Crystal & Space group & System & Method & Remark & Result & experiment \\
\hline
CaV$_2$O$_6$ & No. 12 & temperature: 300 & Boltzmann equation in r2SCAN+U & - & orientation-averaged phonon thermal conductivity at room temperature from r²SCAN+U Boltzmann transport calculations 3.97 W/m·K; lowest directional κ$_L$ at room temperature (r²SCAN+U) 1.87 W/m·K; ratio of the largest to the smallest principal lattice thermal conductivity at room temperature in r2SCAN with a Hubbard U correction 3.6; mode-averaged phonon linewidth normalized by frequency at room temperature in r2SCAN with a Hubbard U correction 3.9 %; off-diagonal share of the phonon thermal conductivity at room temperature in an r2SCAN+U BTE calculation 11.08 % & - \\
2H delafossite CuAlO$_2$ & - & temperature: 300, grain: 20 & Boltzmann equation in r2SCAN+U & - & orientation-averaged phonon thermal conductivity at room temperature from r²SCAN+U Boltzmann transport calculations 62.51 W/m·K; lattice thermal conductivity along the least conductive direction at room temperature (BTE, r2SCAN+U) 55.41 W/m·K; lattice thermal conductivity anisotropy κ$_{max}$/κ$_{min}$ at room temperature (r2SCAN+U, BTE) 1.38; mean relative phonon linewidth at room temperature (BTE, r2SCAN+U) 1.96 %; off-diagonal share of the phonon thermal conductivity at room temperature in an r2SCAN+U BTE calculation 0.44 %; orientationally averaged lattice contribution to the thermal conductivity for a crystallite size of 20 nm at room temperature (DFT+U, r2SCAN functional) 16.4 W/m·K & CuAlO2 (delafossite, R-3m): thermal conductivity 3.5 W/(m K) (298 K) \\
HgNiPtO4 & P4122 & temperature: 300, grain: 50 & Boltzmann equation in r2SCAN+U & without scattering by spins & orientation-averaged phonon thermal conductivity at room temperature from r²SCAN+U Boltzmann transport calculations 2.86 W/m·K; lattice thermal conductivity along the least conductive direction at room temperature (BTE, r2SCAN+U) 2.66 W/m·K; lattice thermal conductivity anisotropy κ$_{max}$/κ$_{min}$ at room temperature (r2SCAN+U, BTE) 1.23; orientationally averaged lattice contribution to the thermal conductivity for a crystallite size of 50 nm at room temperature (DFT+U, r2SCAN functional) 1.8 W/m·K & - \\
BaNiO3 & Pnma & temperature: 300 & Boltzmann equation in r2SCAN+U & - & orientation-averaged phonon thermal conductivity at room temperature from r²SCAN+U Boltzmann transport calculations 15.26 W/m·K; lowest directional κ$_L$ at room temperature (r²SCAN+U) 2.98 W/m·K; ratio of the largest to the smallest principal lattice thermal conductivity at room temperature in r2SCAN with a Hubbard U correction 13.3; mode-averaged phonon linewidth normalized by frequency at room temperature in r2SCAN with a Hubbard U correction 1.4 %; off-diagonal share of the phonon thermal conductivity at room temperature in an r2SCAN+U BTE calculation 3.72 % & - \\
CsCuO & No. 139 & temperature: 300 & Boltzmann equation in r2SCAN+U & - & orientation-averaged phonon thermal conductivity at room temperature from r²SCAN+U Boltzmann transport calculations 1.23 W/m·K; lattice thermal conductivity along the least conductive direction at room temperature (BTE, r2SCAN+U) 1.18 W/m·K; lattice thermal conductivity anisotropy κ$_{max}$/κ$_{min}$ at room temperature (r2SCAN+U, BTE) 1.14; mode-averaged phonon linewidth normalized by frequency at room temperature in r2SCAN with a Hubbard U correction 4.3 %; r2SCAN+U coherence fraction κ$_C$/(κ$_P$ + κ$_C$) at room temperature 12 % & - \\
Cu$_2$O$_3$ & No. 43 & temperature: 300, grain: 50 & Boltzmann equation in r2SCAN+U & - & orientation-averaged phonon thermal conductivity at room temperature from r²SCAN+U Boltzmann transport calculations 29.42 W/m·K; lattice thermal conductivity along the least conductive direction at room temperature (BTE, r2SCAN+U) 18.09 W/m·K; lattice thermal conductivity anisotropy κ$_{max}$/κ$_{min}$ at room temperature (r2SCAN+U, BTE) 2.15; mean relative phonon linewidth at room temperature (BTE, r2SCAN+U) 0.55 %; off-diagonal share of the phonon thermal conductivity at room temperature in an r2SCAN+U BTE calculation 1.73 %; orientationally averaged lattice contribution to the thermal conductivity for a crystallite size of 50 nm at room temperature (DFT+U, r2SCAN functional) 10.9 W/m·K & - \\
Pb3Mg2GeV2O12 & I41/acd & temperature: 300 & Boltzmann equation in r2SCAN+U & - & orientation-averaged phonon thermal conductivity at room temperature from r²SCAN+U Boltzmann transport calculations 1.04 W/m·K; lattice thermal conductivity along the least conductive direction at room temperature (BTE, r2SCAN+U) 1.02 W/m·K; lattice thermal conductivity anisotropy κ$_{max}$/κ$_{min}$ at room temperature (r2SCAN+U, BTE) 1.02; mode-averaged phonon linewidth normalized by frequency at room temperature in r2SCAN with a Hubbard U correction 5.3 %; r2SCAN+U coherence fraction κ$_C$/(κ$_P$ + κ$_C$) at room temperature 61 % & - \\
Hg$_2$Ni$_3$O$_8$ & No. 12 & temperature: 300 & Boltzmann equation in r2SCAN+U & - & orientation-averaged phonon thermal conductivity at room temperature from r²SCAN+U Boltzmann transport calculations 6.54 W/m·K; lattice thermal conductivity along the least conductive direction at room temperature (BTE, r2SCAN+U) 4.71 W/m·K; lattice thermal conductivity anisotropy κ$_{max}$/κ$_{min}$ at room temperature (r2SCAN+U, BTE) 1.89; mean relative phonon linewidth at room temperature (BTE, r2SCAN+U) 1.18 %; off-diagonal share of the phonon thermal conductivity at room temperature in an r2SCAN+U BTE calculation 3.93 % & - \\
TiV$_2$Cl$_6$ & No. 162 & temperature: 300, grain: 20 & Boltzmann equation in r2SCAN+U+rVV10 & without scattering by spins & orientation-averaged phonon thermal conductivity at room temperature from r²SCAN+U Boltzmann transport calculations 8.80 W/m·K; lattice thermal conductivity along the least conductive direction at room temperature (BTE, r2SCAN+U) 1.34 W/m·K; lattice thermal conductivity anisotropy κ$_{max}$/κ$_{min}$ at room temperature (r2SCAN+U, BTE) 9.33; mean phonon thermal conductivity κ$_{ph}$ at room temperature and 20 nm grain size calculated using r2SCAN with Hubbard U and van der Waals corrections 3.5 W/m·K & - \\
Sr2AgCu2V3O12 & I41/a & temperature: 300 & Boltzmann equation in r2SCAN+U & without scattering by spins & orientation-averaged phonon thermal conductivity at room temperature from r²SCAN+U Boltzmann transport calculations 1.12 W/m·K; lattice thermal conductivity along the least conductive direction at room temperature (BTE, r2SCAN+U) 0.97 W/m·K; lattice thermal conductivity anisotropy κ$_{max}$/κ$_{min}$ at room temperature (r2SCAN+U, BTE) 1.24 & - \\
MnAl2O4 spinel & Fd-3m & temperature: 300, grain: 20 & Boltzmann equation in r2SCAN+U & without scattering by spins & orientation-averaged phonon thermal conductivity at room temperature from r²SCAN+U Boltzmann transport calculations 18.78 W/m·K; lattice thermal conductivity along the least conductive direction at room temperature (BTE, r2SCAN+U) 18.78 W/m·K; lattice thermal conductivity anisotropy κ$_{max}$/κ$_{min}$ at room temperature (r2SCAN+U, BTE) 1.00; orientationally averaged lattice contribution to the thermal conductivity for a crystallite size of 20 nm at room temperature (DFT+U, r2SCAN functional) 6.5 W/m·K & - \\
Pb2NiWO6 & Pnma & temperature: 300 & Boltzmann equation in r2SCAN+U & without scattering by spins & orientation-averaged phonon thermal conductivity at room temperature from r²SCAN+U Boltzmann transport calculations 1.20 W/m·K; lattice thermal conductivity along the least conductive direction at room temperature (BTE, r2SCAN+U) 0.90 W/m·K; lattice thermal conductivity anisotropy κ$_{max}$/κ$_{min}$ at room temperature (r2SCAN+U, BTE) 1.64 & - \\
SrPb2Zn3W2O12 & I41/acd & temperature: 300 & Boltzmann equation in r2SCAN+U & - & orientation-averaged phonon thermal conductivity at room temperature from r²SCAN+U Boltzmann transport calculations 1.36 W/m·K; lattice thermal conductivity along the least conductive direction at room temperature (BTE, r2SCAN+U) 1.33 W/m·K; lattice thermal conductivity anisotropy κ$_{max}$/κ$_{min}$ at room temperature (r2SCAN+U, BTE) 1.07; mode-averaged phonon linewidth normalized by frequency at room temperature in r2SCAN with a Hubbard U correction 4.4 %; r2SCAN+U coherence fraction κ$_C$/(κ$_P$ + κ$_C$) at room temperature 48 % & - \\
NaMn$_2$FeO$_6$ & No. 12 & temperature: 300 & Boltzmann equation in r2SCAN+U & without scattering by spins & orientation-averaged phonon thermal conductivity at room temperature from r²SCAN+U Boltzmann transport calculations 8.99 W/m·K; lowest directional κ$_L$ at room temperature (r²SCAN+U) 1.40 W/m·K; ratio of the largest to the smallest principal lattice thermal conductivity at room temperature in r2SCAN with a Hubbard U correction 9.2 & - \\
CoAl$_3$O$_6$ & No. 146 & temperature: 300, grain: 20 & Boltzmann equation in r2SCAN+U & - & orientation-averaged phonon thermal conductivity at room temperature from r²SCAN+U Boltzmann transport calculations 35.54 W/m·K; lattice thermal conductivity along the least conductive direction at room temperature (BTE, r2SCAN+U) 34.59 W/m·K; lattice thermal conductivity anisotropy κ$_{max}$/κ$_{min}$ at room temperature (r2SCAN+U, BTE) 1.08; mean relative phonon linewidth at room temperature (BTE, r2SCAN+U) 0.60 %; off-diagonal share of the phonon thermal conductivity at room temperature in an r2SCAN+U BTE calculation 1.00 %; orientationally averaged lattice contribution to the thermal conductivity for a crystallite size of 20 nm at room temperature (DFT+U, r2SCAN functional) 10.2 W/m·K & - \\
MgMnGe$_2$O$_6$ & No. 146 & temperature: 300 & Boltzmann equation in r2SCAN+U & without scattering by spins & orientation-averaged phonon thermal conductivity at room temperature from r²SCAN+U Boltzmann transport calculations 12.07 W/m·K; lowest directional κ$_L$ at room temperature (r²SCAN+U) 9.50 W/m·K; lattice thermal conductivity anisotropy κ$_{max}$/κ$_{min}$ at room temperature (r2SCAN+U, BTE) 1.41 & - \\
Mo$_2$O$_3$ & No. 167 & temperature: 300 & Boltzmann equation in r2SCAN+U & without scattering by spins & orientation-averaged phonon thermal conductivity at room temperature from r²SCAN+U Boltzmann transport calculations 30.00 W/m·K; lowest directional κ$_L$ at room temperature (r²SCAN+U) 24.5 W/m·K; lattice thermal conductivity anisotropy κ$_{max}$/κ$_{min}$ at room temperature (r2SCAN+U, BTE) 1.68 & - \\
MnTiO4 & Cmmm & temperature: 300 & Boltzmann equation in r2SCAN+U & without scattering by spins & orientation-averaged phonon thermal conductivity at room temperature from r²SCAN+U Boltzmann transport calculations 22.59 W/m·K; lattice thermal conductivity along the least conductive direction at room temperature (BTE, r2SCAN+U) 17.41 W/m·K; lattice thermal conductivity anisotropy κ$_{max}$/κ$_{min}$ at room temperature (r2SCAN+U, BTE) 1.79 & - \\
CuBe$_3$AlO$_5$ & No. 160 & temperature: 300, grain: 20 & Boltzmann equation in r2SCAN+U & - & orientation-averaged phonon thermal conductivity at room temperature from r²SCAN+U Boltzmann transport calculations 85.06 W/m·K; lattice thermal conductivity along the least conductive direction at room temperature (BTE, r2SCAN+U) 34.11 W/m·K; lattice thermal conductivity anisotropy κ$_{max}$/κ$_{min}$ at room temperature (r2SCAN+U, BTE) 3.24; mean relative phonon linewidth at room temperature (BTE, r2SCAN+U) 0.49 %; off-diagonal share of the phonon thermal conductivity at room temperature in an r2SCAN+U BTE calculation 0.21 %; orientationally averaged lattice contribution to the thermal conductivity for a crystallite size of 20 nm at room temperature (DFT+U, r2SCAN functional) 23.0 W/m·K & - \\